{"compound": "HfIrCu", "space_group": "Cmcm", "method": "DFT-r2SCAN", "formation energy per atom [eV atom⁻¹]": -0.7}
{"compound": "Sc₄GeSe₃", "space_group": "P2/c", "method": "DFT-r2SCAN", "formation energy per atom [eV atom⁻¹]": -1.7}